compound & symmetry & system & method & work function [eV] \\
\hline
HfSc₂Mg(110) surface & P4/mmm & 4.5 Å thin film & WC & 2.71 \\